First-principles data

When the dissociation of GeOI into GeO and I in the gas phase is calculated with CCSD(T)//ωB97X-D3(BJ) (remark: not checked against measurements), the 0 K bond dissociation energy is 0.19 eV.

When the etch step (*N)(*O)2Si(NH2) + HF(g) + H2O(g) → (*N)(*O)2SiF + H2O(g) + NH3(g) (HF replacing NH2, with H2O as the proton's relay) on amorphous Si2N2O surface bearing 1.7 NH2 groups, 3.4 OH groups and 3.4 NH groups per square nanometer (Si center, neighbors before reaction O (1.63 Å), O (1.64 Å), N (1.71 Å) and N (1.72 Å), scission of the 1.71 Å bond, 1.18 nm² cell) is calculated with RPBE//r2SCAN+rVV10 (remark: not checked against measurements; one patch of a glass that a learned potential made; one site of one small amorphous model; the surface is metastable, as it has a lower form), the total adsorption energy of the two co-adsorbed reactants (negative for exothermic adsorption) is -0.74 eV.

We ran PBEsol ΔSCF on r2SCAN geometries on interstitial H in bixbyite In2O3 in Ia-3 (charge +1, atom: O with 1 H at 0.99 Å, 4 In at 2.24 to 2.68 Å and 1 O at 2.60 Å, 1.0 Å from the defect) (remark: such values missed their lab check; r2SCAN's shift here is over 25% off that measured for like bonds) and found that its O 1s core-level shift (CLS) referenced to the ideal bulk crystal is 2.02 eV.

When the gas-phase reaction WO2I2 → WO2I + I is calculated with a collision-limit estimate on ωB97M-V//PBE0-D3(BJ) (remark: not checked against measurements), the log10 of the upper-bound first-order rate constant (s⁻¹) in the high-pressure limit at 200 °C is -14.5, the log10 of the upper-bound first-order rate constant (s⁻¹) in the high-pressure limit at 300 °C is -9.0 and the log10 of the upper-bound first-order rate constant (s⁻¹) in the high-pressure limit at 400 °C is -5.1.

We ran HSE06 on a-InGaZnO (In:Ga:Zn = 2:3:1) with one O atom replaced by N (O site originally coordinated by two Ga at 1.86 and 2.06 Å and two In at 2.20 and 2.23 Å) (remark: a learned potential made the glass; not checked against measurements, and a related check on crystals missed; one site in one model) and found that its (-/+) level relative to the valence band maximum is 1.63 eV.

We ran ωB97X-D3(BJ) on gaseous TiCl3(OAc) (name: (acetato)trichlorotitanium) and found that its E_ZPE is 1.535 eV.

We ran PBE0-D3(BJ)//ωB97X-D3(BJ) on dissociative electron capture by gaseous AlCl2(NCO) to form the AlCl2⁻ anion and neutral NCO (remark: not checked against measurements) and found that its thermochemical onset at 0 K is 2.80 eV.

When the gas-phase dissociative ionization e⁻ + GeEtCl3 → GeEtCl2 + Cl⁺ + 2 e⁻ is calculated with ωB97M-V//ωB97X-D3(BJ) (remark: not checked against measurements), the thermochemical onset at 0 K is 16.99 eV.

When electron ionization of gaseous RhF(CO)2 with neutral loss of RhF(CO) to leave CO⁺ and 2 free electrons is calculated with PBE0-D3(BJ)//ωB97X-D3(BJ) (remark: not checked against measurements; a ground state's spin is unsure), the thermochemical onset at 0 K is 15.90 eV.

When GaAs:Be (F-43m, N_Be = 6.9×10²⁰ cm⁻³, 3.12% of Ga sites) (periodically doped with neutral impurities, r2SCAN cell parameters from before doping, excluding SOC) is calculated with TASK on r2SCAN geometries (remark: the same calculation in HSE06 missed its lab check), the doping-induced increase in optical bandgap is 0.437 eV, the hole optical effective mass is 0.405 m_e and the unscreened plasma frequency is 1.53 eV.

We ran optB88-vdW//rev-vdW-DF2 on CH3OH adsorbed on the Rh(111) surface with 1.9 preadsorbed acetylacetonate ligands per nm² (1.57 nm² cell, acac: acetylacetonate) (remark: the same calculation in rev-vdW-DF2 missed its lab check on clean surfaces; the clean surface's cell may differ in width) and found that its adsorption energy difference from the bare surface (positive if weaker) is -0.34 eV.

When YCoIn5 in P4/mmm (geometry optimized at the r²SCAN level) is calculated with HSE06, the ρλ along the a axis at constant λ is 16.2 ×10⁻¹⁶ Ω m², the ρλ along the c axis at constant λ is 28.3 ×10⁻¹⁶ Ω m² and the ρλ (constant λ, from direction-averaged σ) is 18.9 ×10⁻¹⁶ Ω m².

When the point defect Cr(Zr) in monoclinic ZrO2 in P21/c (total spin moment of 2 μB in the 0 charge state and 3 μB in the -1 charge state) is calculated with HISS, the generalised configuration coordinate offset ΔQ between the 0 and -1 charge states is 2.13 amu^½ Å and the largest atomic displacement between the 0 and -1 charge states is 0.16 Å.

We ran r²SCAN on an In atom (neighbours O at 2.01, 2.11, 2.12, 2.14 and 2.21 Å; nearest metal In at 3.15 Å; 5.15 Å from the defect) at an O vacancy (charge +1; the missing O was bonded to 1 In and 2 Zn; nearest metals Zn at 1.8 Å, In at 2.0 Å, Zn at 2.3 Å, In at 3.1 Å and In at 3.6 Å) in amorphous In-Zn oxide (In:Zn = 5:1) (remark: not checked against measurements; a learned potential made the glass; it may ionize in a larger cell; this method's Ga and In couplings were 30 to 70% too small in two measured radicals; the isotropic part lacks core polarization; this form is never the stable one in HSE06) and found that its ¹¹⁵In Fermi contact hyperfine coupling is 62.3 MHz, its A_min(¹¹⁵In) (hyperfine principal value of smallest magnitude) is 59.6 MHz, its middle eigenvalue of the In-115 hyperfine matrix (ordered by magnitude) is 60.1 MHz and its largest-magnitude principal value of the ¹¹⁵In hyperfine tensor is 67.2 MHz.

When the reaction BHF* → BF* + H* on Mo(321) is calculated with harmonic transition-state theory on r2SCAN+rVV10//rev-vdW-DF2 (remark: the same calculation in rev-vdW-DF2 missed its lab check on barriers), the log10 of the forward rate constant in s⁻¹ at 200 °C is 11.8, the log10 of the forward rate constant in s⁻¹ at 300 °C is 12.0, the log10 of the forward rate constant in s⁻¹ at 400 °C is 12.2 and the log10 of the reverse reaction rate per site in s⁻¹ at unit coverages and 300 °C is 7.9.

When Cu incorporated on the B sublattice in zirconium boride ZrB2 in P6/mmm, No. 191 is calculated with RPBE on r2SCAN geometries (remark: not checked against measurements; may not be converged with the cell's size), the E_sol(Cu), μ_Cu = E_bulk(Cu), μ_B = E_bulk(B) is 2.51 eV.

When the surface reaction NH* + O* → OH* + N* on the Si-terminated NiSi2(111) surface is calculated with harmonic transition-state theory on r2SCAN+rVV10//rev-vdW-DF2 (remark: the same calculation in rev-vdW-DF2 missed its lab check on barriers; a lower minimum than the products' lies just after the saddle), the log10 of the reverse reaction rate per site in s⁻¹ at unit coverages and 300 °C is 11.7.

When the gas-phase reaction Fe(guan)2 → Fe(guan) + guan (guan: N,N'-diisopropyl-2-dimethylamidoguanidinato) is calculated with a collision-limit estimate on ωB97M(2)//PBE0-D3(BJ) (remark: not checked against measurements; a ground state's spin is unsure), the log10 of the upper-bound first-order rate constant (s⁻¹) in the high-pressure limit at 200 °C is -24.9, the log10 of the upper-bound first-order rate constant (s⁻¹) in the high-pressure limit at 300 °C is -16.8 and the log10 of the upper-bound first-order rate constant (s⁻¹) in the high-pressure limit at 400 °C is -11.1.

When the dissociation of SFBr into SF and Br in the gas phase is calculated with B2GP-PLYP-D3(BJ)//ωB97X-D3(BJ) (remark: not checked against measurements), the 0 K bond dissociation energy is 2.19 eV.

When orthorhombic Pca21 HfO2 in which Ce occupies 12.5% of the cation sites as a cluster of neighbouring dopants (zero external stress, Hf28Ce4O64 periodic cell, one domain, index 1 for the long axis and 3 for the polar axis, pointing along P relative to fluorite) is calculated with LDA (remark: not checked against measurements), the piezoelectric coefficient d33 is -3.1 pm/V, the piezoelectric coefficient d31 is -0.9 pm/V, the piezoelectric coefficient d32 is -1.7 pm/V, the piezoelectric coefficient d15 is -0.7 pm/V, the piezoelectric coefficient d24 is 7.9 pm/V and the d33,f piezo coefficient of a clamped thin film (c-axis direction) is -4.09 pm/V.

We ran r2SCAN+rVV10 on the reaction O-[C3H7Cl2Si]* + Hf(NMe2)4 → O-Hf(NMe2)3* + [C3H7Cl2Si]NMe2* (Hf(NMe2)4 = tetrakis(dimethylamido)hafnium) at a full inhibitor layer of trichloro(propyl)silane (bound by Si(nPr)Cl3 + H* → SiC3H7Cl2* + HCl; 2.5 per nm²), less one molecule per cell, on amorphous HfO2 surface bearing 6.7 OH groups per nm² (1.19 nm² supercell) (remark: not checked against measurements; a higher saddle may lie on the way; an unconfirmed saddle; one patch of a glass that a learned potential made) and found that its transition-state level, with the zero of energy at the separated reactants is -0.30 eV and its activation energy from the adsorbed state is 0.65 eV.

We ran ωB97X-D3(BJ) on gaseous GeHF2Cl⁻ (doublet, anion of: chlorodifluorogermane) and found that its Cl-Ge-H bond angle is 95 deg, its bond angle ∠(F–Ge–F) is 95 deg, its θ_min(F–Ge–H) is 97 deg and its largest ∠F–Ge–H is 103 deg.

When the HfCl3 + rearranged OCH2CF3⁺ + 2e⁻ channel in the electron ionization of gas-phase HfCl3(OCH2CF3) is calculated with PBE0-D3(BJ)//ωB97X-D3(BJ) (remark: not checked against measurements), the thermochemical onset at 0 K is 13.15 eV.

We ran r2SCAN on HSE06 geometries on the point defect Mn(Si) in diamond cubic Si in Fd-3m (charge 0, spin 3/2, about C3v symmetry, nucleus: Si with 3 Si at 2.33 to 2.34 Å and 1 Mn at 2.42 Å, 2.42 Å from the atom with the most spin) (remark: may be spin-contaminated; the isotropic part lacks core polarization) and found that its ²⁹Si isotropic hyperfine coupling constant is 17.6 MHz and its A_dip(²⁹Si) (A∥ = A_iso + 2A_dip) is -1.76 MHz.